Calculated properties

LuPd2Si (space group Pnma), r2SCAN structure, axes c < b < a | HSE06 | areal ballistic conductance for transport normal to the (001) plane 0.182 ×10¹⁵ S/m² | areal ballistic conductance for transport normal to the (100) plane 0.201 ×10¹⁵ S/m² | areal ballistic conductance for transport normal to the (010) plane 0.337 ×10¹⁵ S/m² | areal ballistic conductance for transport normal to the (110) plane 0.268 ×10¹⁵ S/m² | areal ballistic conductance for transport normal to the (101) plane 0.200 ×10¹⁵ S/m² | areal ballistic conductance for transport normal to the (011) plane 0.251 ×10¹⁵ S/m²
LaPtSi2 (space group Cmcm), r2SCAN structure, axes c < a < b | HSE06 | areal ballistic conductance for transport normal to the (111) plane 0.474 ×10¹⁵ S/m²
Al2Ge2Sr3 (space group Immm), r2SCAN-relaxed structure, a < b < c | PBEsol | areal ballistic conductance for transport normal to the (111) plane 0.232 ×10¹⁵ S/m²
LiSe2Zr (space group P-3m1), structure optimized with r2SCAN | PBEsol (remark: the lattice has imaginary phonons at 295 K in one or more functionals) | areal ballistic conductance for transport normal to the (0001) plane 0.209 ×10¹⁵ S/m² | areal ballistic conductance for transport normal to the (10-10) plane 0.525 ×10¹⁵ S/m² | areal ballistic conductance for transport normal to the (11-20) plane 0.524 ×10¹⁵ S/m² | areal ballistic conductance for transport normal to the (10-11) plane 0.471 ×10¹⁵ S/m²
Cu3Sn (space group P6_3/mmc) | HSE06 (remark: not checked against measurements) | areal ballistic conductance for transport normal to the (0001) plane 0.716 ×10¹⁵ S/m² | areal ballistic conductance for transport normal to the (10-10) plane 0.729 ×10¹⁵ S/m² | areal ballistic conductance for transport normal to the (11-20) plane 0.750 ×10¹⁵ S/m² | areal ballistic conductance for transport normal to the (10-11) plane 0.764 ×10¹⁵ S/m² | ballistic conductance per area, mean over all planes 0.751 ×10¹⁵ S/m²
Heusler Cu2InLu (space group Fm-3m) | r²SCAN with spin–orbit coupling (remark: not checked against measurements) | areal ballistic conductance for transport normal to the (001) plane 0.525 ×10¹⁵ S/m² | areal ballistic conductance for transport normal to the (110) plane 0.534 ×10¹⁵ S/m² | areal ballistic conductance for transport normal to the (111) plane 0.570 ×10¹⁵ S/m² | ballistic conductance per area, mean over all planes 0.544 ×10¹⁵ S/m²
Hg4Pt (space group Im-3m), structure optimized with r2SCAN | r²SCAN with spin–orbit coupling | areal ballistic conductance for transport normal to the (001) plane 0.180 ×10¹⁵ S/m² | areal ballistic conductance for transport normal to the (110) plane 0.181 ×10¹⁵ S/m² | areal ballistic conductance for transport normal to the (111) plane 0.189 ×10¹⁵ S/m²
rock-salt TiN (space group Fm-3m), r2SCAN structure | r2SCAN | areal ballistic conductance for transport normal to the (001) plane 1.13 ×10¹⁵ S/m² | areal ballistic conductance for transport normal to the (110) plane 1.26 ×10¹⁵ S/m² | areal ballistic conductance for transport normal to the (111) plane 1.32 ×10¹⁵ S/m²
Al3Pt2 (space group P-3m1) | TASK (remark: not checked against measurements) | areal ballistic conductance for transport normal to the (0001) plane 0.310 ×10¹⁵ S/m² | areal ballistic conductance for transport normal to the (10-10) plane 0.479 ×10¹⁵ S/m² | areal ballistic conductance for transport normal to the (11-20) plane 0.483 ×10¹⁵ S/m² | areal ballistic conductance for transport normal to the (10-11) plane 0.433 ×10¹⁵ S/m² | ballistic conductance per area, mean over all planes 0.431 ×10¹⁵ S/m²
ScPtZn (space group Cmcm), r2SCAN structure, axes a < c < b | PBEsol | areal ballistic conductance for transport normal to the (111) plane 0.616 ×10¹⁵ S/m²
Ga2Ni6Y3 (space group Im-3m), structure optimized with r2SCAN | HSE06 | areal ballistic conductance for transport normal to the (001) plane 0.300 ×10¹⁵ S/m² | areal ballistic conductance for transport normal to the (110) plane 0.307 ×10¹⁵ S/m² | areal ballistic conductance for transport normal to the (111) plane 0.311 ×10¹⁵ S/m²
Ga4Ti2Zr (space group I4/mmm), structure optimized with r2SCAN | PBEsol | areal ballistic conductance for transport normal to the (001) plane 0.743 ×10¹⁵ S/m² | areal ballistic conductance for transport normal to the (100) plane 0.480 ×10¹⁵ S/m² | areal ballistic conductance for transport normal to the (110) plane 0.457 ×10¹⁵ S/m² | areal ballistic conductance for transport normal to the (101) plane 0.634 ×10¹⁵ S/m² | areal ballistic conductance for transport normal to the (111) plane 0.595 ×10¹⁵ S/m²
MgCd (space group Pmma), r2SCAN structure, axes b < a < c | PBEsol | areal ballistic conductance for transport normal to the (111) plane 0.652 ×10¹⁵ S/m²
MgNiGe (space group Pnma), r2SCAN structure, axes b < a < c | PBEsol | areal ballistic conductance for transport normal to the (001) plane 0.493 ×10¹⁵ S/m² | areal ballistic conductance for transport normal to the (100) plane 0.415 ×10¹⁵ S/m² | areal ballistic conductance for transport normal to the (010) plane 0.651 ×10¹⁵ S/m² | areal ballistic conductance for transport normal to the (110) plane 0.598 ×10¹⁵ S/m² | areal ballistic conductance for transport normal to the (101) plane 0.477 ×10¹⁵ S/m² | areal ballistic conductance for transport normal to the (011) plane 0.633 ×10¹⁵ S/m²
hexagonal close-packed rhenium, structure optimized with r2SCAN | HSE06 (remark: the lattice has imaginary phonons at 295 K in one or more functionals) | areal ballistic conductance for transport normal to the (0001) plane 1.48 ×10¹⁵ S/m² | areal ballistic conductance for transport normal to the (10-10) plane 1.04 ×10¹⁵ S/m² | areal ballistic conductance for transport normal to the (11-20) plane 1.04 ×10¹⁵ S/m² | areal ballistic conductance for transport normal to the (10-11) plane 1.15 ×10¹⁵ S/m²
full-Heusler Ni2HfSn (space group Fm-3m), r2SCAN structure | LAK | areal ballistic conductance for transport normal to the (001) plane 0.504 ×10¹⁵ S/m² | areal ballistic conductance for transport normal to the (110) plane 0.522 ×10¹⁵ S/m² | areal ballistic conductance for transport normal to the (111) plane 0.546 ×10¹⁵ S/m²
Hf3Cu4Si4 (space group Immm), r2SCAN structure, axes a < b < c | LAK | areal ballistic conductance for transport normal to the (111) plane 0.410 ×10¹⁵ S/m²
antiperovskite CSnY3, structure optimized with r2SCAN | PBEsol | areal ballistic conductance for transport normal to the (001) plane 0.341 ×10¹⁵ S/m² | areal ballistic conductance for transport normal to the (110) plane 0.318 ×10¹⁵ S/m² | areal ballistic conductance for transport normal to the (111) plane 0.315 ×10¹⁵ S/m²
fcc gold | r2SCAN (remark: not checked against measurements) | areal ballistic conductance for transport normal to the (001) plane 0.867 ×10¹⁵ S/m² | areal ballistic conductance for transport normal to the (110) plane 0.903 ×10¹⁵ S/m² | areal ballistic conductance for transport normal to the (111) plane 0.844 ×10¹⁵ S/m² | ballistic conductance per area, mean over all planes 0.880 ×10¹⁵ S/m²
SrRu2Ge2 (space group I4/mmm), r2SCAN structure | HSE06 | areal ballistic conductance for transport normal to the (001) plane 0.200 ×10¹⁵ S/m² | areal ballistic conductance for transport normal to the (100) plane 0.214 ×10¹⁵ S/m² | areal ballistic conductance for transport normal to the (110) plane 0.221 ×10¹⁵ S/m² | areal ballistic conductance for transport normal to the (101) plane 0.226 ×10¹⁵ S/m² | areal ballistic conductance for transport normal to the (111) plane 0.226 ×10¹⁵ S/m²
HfNi2Si2 (space group I4/mmm) | HSE06 (remark: not checked against measurements) | areal ballistic conductance for transport normal to the (001) plane 0.912 ×10¹⁵ S/m² | areal ballistic conductance for transport normal to the (100) plane 0.689 ×10¹⁵ S/m² | areal ballistic conductance for transport normal to the (110) plane 0.659 ×10¹⁵ S/m² | areal ballistic conductance for transport normal to the (101) plane 0.732 ×10¹⁵ S/m² | areal ballistic conductance for transport normal to the (111) plane 0.671 ×10¹⁵ S/m² | ballistic conductance per area, mean over all planes 0.765 ×10¹⁵ S/m²
B6Ni12Y (space group R-3m), structure optimized with r2SCAN | HSE06 | areal ballistic conductance for transport normal to the (0001) plane 0.558 ×10¹⁵ S/m² | areal ballistic conductance for transport normal to the (10-10) plane 0.506 ×10¹⁵ S/m² | areal ballistic conductance for transport normal to the (11-20) plane 0.498 ×10¹⁵ S/m² | areal ballistic conductance for transport normal to the (10-11) plane 0.521 ×10¹⁵ S/m²
InLa2Si2 (space group Pbam), r²SCAN geometry, c < a < b setting | PBEsol | areal ballistic conductance for transport normal to the (111) plane 0.284 ×10¹⁵ S/m²
CuBi (space group Pmma), r2SCAN structure, axes b < a < c | HSE06 (remark: without dispersion, so weakly bound layers or chains may lie too far apart) | areal ballistic conductance for transport normal to the (111) plane 0.441 ×10¹⁵ S/m²
Cu2P2Zr (space group P-3m1), structure optimized with r2SCAN | HSE06 | areal ballistic conductance for transport normal to the (0001) plane 0.182 ×10¹⁵ S/m² | areal ballistic conductance for transport normal to the (10-10) plane 0.133 ×10¹⁵ S/m² | areal ballistic conductance for transport normal to the (11-20) plane 0.130 ×10¹⁵ S/m² | areal ballistic conductance for transport normal to the (10-11) plane 0.144 ×10¹⁵ S/m²
CrB-type nickel monoboride, r²SCAN meta-GGA geometry, axes labelled b, c, a from longest to shortest | HSE06 | areal ballistic conductance for transport normal to the (001) plane 0.846 ×10¹⁵ S/m² | areal ballistic conductance for transport normal to the (100) plane 0.612 ×10¹⁵ S/m² | areal ballistic conductance for transport normal to the (010) plane 0.688 ×10¹⁵ S/m² | areal ballistic conductance for transport normal to the (110) plane 0.623 ×10¹⁵ S/m² | areal ballistic conductance for transport normal to the (101) plane 0.687 ×10¹⁵ S/m² | areal ballistic conductance for transport normal to the (011) plane 0.793 ×10¹⁵ S/m²
AlB2-type CaGa2, structure optimized with r2SCAN | LAK (remark: the lattice has imaginary phonons at 295 K in one or more functionals) | areal ballistic conductance for transport normal to the (0001) plane 0.475 ×10¹⁵ S/m² | areal ballistic conductance for transport normal to the (10-10) plane 0.459 ×10¹⁵ S/m² | areal ballistic conductance for transport normal to the (11-20) plane 0.462 ×10¹⁵ S/m² | areal ballistic conductance for transport normal to the (10-11) plane 0.470 ×10¹⁵ S/m²
W2B (space group I4/mcm), r2SCAN structure | LAK (remark: the lattice has imaginary phonons at 295 K in one or more functionals) | areal ballistic conductance for transport normal to the (001) plane 0.916 ×10¹⁵ S/m² | areal ballistic conductance for transport normal to the (100) plane 0.797 ×10¹⁵ S/m² | areal ballistic conductance for transport normal to the (110) plane 0.852 ×10¹⁵ S/m² | areal ballistic conductance for transport normal to the (101) plane 0.880 ×10¹⁵ S/m² | areal ballistic conductance for transport normal to the (111) plane 0.870 ×10¹⁵ S/m²
Hf2Ni3Si4 (space group Cmce), r²SCAN meta-GGA geometry, axes labelled b, c, a from longest to shortest | HSE06 | areal ballistic conductance for transport normal to the (001) plane 0.405 ×10¹⁵ S/m² | areal ballistic conductance for transport normal to the (100) plane 0.452 ×10¹⁵ S/m² | areal ballistic conductance for transport normal to the (010) plane 0.237 ×10¹⁵ S/m² | areal ballistic conductance for transport normal to the (110) plane 0.441 ×10¹⁵ S/m² | areal ballistic conductance for transport normal to the (101) plane 0.438 ×10¹⁵ S/m² | areal ballistic conductance for transport normal to the (011) plane 0.381 ×10¹⁵ S/m²
V2Al5Ge5 (space group Cmcm), r2SCAN structure, axes a < c < b | LAK | areal ballistic conductance for transport normal to the (111) plane 0.234 ×10¹⁵ S/m²
SrPd2Sb2 (space group P4/nmm), r2SCAN structure | PBEsol | areal ballistic conductance for transport normal to the (001) plane 0.241 ×10¹⁵ S/m² | areal ballistic conductance for transport normal to the (100) plane 0.458 ×10¹⁵ S/m² | areal ballistic conductance for transport normal to the (110) plane 0.468 ×10¹⁵ S/m² | areal ballistic conductance for transport normal to the (101) plane 0.438 ×10¹⁵ S/m² | areal ballistic conductance for transport normal to the (111) plane 0.455 ×10¹⁵ S/m²
LaNiSn (space group Pnma), relaxed using the r2SCAN functional, b the shortest axis and a the longest | r2SCAN | areal ballistic conductance for transport normal to the (001) plane 0.268 ×10¹⁵ S/m² | areal ballistic conductance for transport normal to the (100) plane 0.370 ×10¹⁵ S/m² | areal ballistic conductance for transport normal to the (010) plane 0.355 ×10¹⁵ S/m² | areal ballistic conductance for transport normal to the (110) plane 0.346 ×10¹⁵ S/m² | areal ballistic conductance for transport normal to the (101) plane 0.328 ×10¹⁵ S/m² | areal ballistic conductance for transport normal to the (011) plane 0.324 ×10¹⁵ S/m²